{"compound": "Suzuki-type Li6MgCl8", "space_group": "Fm-3m", "method": "r2SCAN meta-GGA", "distance to the next valence band [eV]": 0.00}
{"compound": "strontium selenide SrSe2", "space_group": "C2/c", "method": "r2SCAN+rVV10", "distance to the next valence band [eV]": 0.25}